Simulation summary

Mo2MnSi (space group Fm-3m, No. 225)
functional: DFT (PBE)
remark: not the ground state
net moment: 0.4 μB/atom

GdIn (space group Pm-3m, No. 221)
functional: DFT (PBEsol)
net moment: 3.6 μB/atom

KAlCrO4 (space group Imm2)
functional: PBE+U
net moment: 0.3 μB/atom

LuNiFeO4 (space group R3m), -3% biaxial strain in the (0001) plane, other dimensions held
functional: DFT (PBE)
net moment: 0.7 μB/atom